Calculated properties

Formula; Space group; Functional; Formation energy [eV per atom]
Al4IrRh3; Im-3m, No. 229; PET-OMAD-S (machine-learned potential); -1.06